Computed values

r2SCAN meta-GGA predicts that Zr substituting for Hf at the (101) twin boundary in monoclinic HfO2 (most stable site, charge 0, one solute atom per 0.82 nm²) has a minimum Zr-O distance from the solute of 2.06 Å, a Bader charge of the Zr solute of 2.69 e and a Voronoi volume of the Zr solute of 9.8 Å3.